Computed values

W in an interstitial position in rutile germanium dioxide in P42/mnm was studied in DD-RSH-CAM (remark: this charge state isn't settled), where its closest tungsten–oxygen distance, charge state +3 equals 1.87 Å and its closest tungsten–oxygen distance, charge state +2 equals 1.93 Å.